formula & space group & system & functional & remark & result \\
\hline
IrPt₅Pd₄Si₅ (iridium platinum palladium silicide) & C2 & close pair & PBEsol & doubtful: the cells may differ in a second way, such as a distortion that only some of them made, so their differences needn't come from the stated change & defect pairing energy (negative when pairing is favourable) -0.048 eV \\
HgTl2F2 & I4/mmm & neutral Tl interstitial, 25-atom cell & r2SCAN+SOC & - & calculated widest band gap in the vicinity of the Fermi level 0.898 eV; calculated occupied-unoccupied gap 0.000 eV \\
HfNbO4 & P-421m & F substituting for O (next to 2 Hf and 1 Nb), 1 in 16 & r²SCAN & - & density of states within about 0.4 eV of the Fermi energy 0.479 states/eV per atom \\
Pt-Pd compound Pt₇Pd & Fm3̄m & Al_{Pt} center (next to 12 Pt), 1 in 28 & r²SCAN & - & lattice parameter a 7.856 angstrom; average nearest-neighbor distance at the 12-coordinate dopant site 2.729 angstrom; relative change in mean atomic volume -0.449 % \\
Co-Pd compound Co₅Pd₃ & P3m1 & - & LDA & doubtful: it includes the strain energy of another functional's geometry & formation energy 0.11 eV/atom \\
ordered Sc₀.₁₂₅Ga₀.₅Al₀.₃₇₅N & Cm & Zn_{Ga} center (site 4 of 4), 1 in 8 & r²SCAN & - & lattice parameter a 11.69 angstrom; lattice constant b 3.184 angstrom; c-axis length 11.10 angstrom; average nearest-neighbor distance at the 4-coordinate dopant site 1.996 angstrom; relative change in mean atomic volume 0.334 % \\
Ga2PBi & I-42d & (110) surface, 10.4 Å film & MGGAC & - & E_vac − E_VBM 5.12 eV \\
Ca₃AlO (calcium aluminum oxide) & Pm3̄m & Ta_{Ca} center, 1 in 24 & SOGGA & doubtful & density of states within about 0.4 eV of the Fermi energy 0.466 states/eV per atom \\
L12 Pt3Ag & Pm-3m & (311) surface, 3.6 Å film & SOGGA & doubtful & density of states within about 0.2 eV of the Fermi energy 1.370 states/eV per atom \\
CdHg2ZnS4 & P3m1 & (11-20) surface, 8.1 Å film & PBEsol & - & CBM depth below vacuum 4.51 eV \\
ordered ScSe₀.₂₅S₀.₇₅ & Cmmm & S_{Se}× center, 32-atom cell & MS0 & - & density of states within about 0.4 eV of the Fermi energy 0.472 states/eV per atom \\
SrZrN₂ (strontium zirconium nitride) & Imma & - & HSE03+SOC & - & volume per atom 14.5 A^3/atom \\
Ca-Pt-Au compound Ca₂PtAu & P4/mmm & (110) facet, 7.4 Å film & PBEsol & doubtful & density of states within about 0.2 eV of the Fermi energy 0.341 states/eV per atom \\
In3Ga4As2Sb5 & P1 & neutral Sb vacancy (site 4 of 5), 28-atom cell & HSE06 & - & calculated occupied-unoccupied gap 0.000 eV \\
Ba₆O₅F & C2/m & S_{O} center (site 3 of 3), 1 in 15 & r²SCAN & - & lattice parameter a 6.847 angstrom; lattice constant b 11.84 angstrom; c-axis length 6.873 angstrom; average nearest-neighbor distance at the 6-coordinate dopant site 2.975 angstrom; relative change in mean atomic volume 3.128 % \\
Ta₅Si₃ (tantalum silicide) & Fmmm & Cu_{Si} center (10-fold site), 1 in 12 & PBEsol & - & density of states within about 0.4 eV of the Fermi energy 0.313 states/eV per atom \\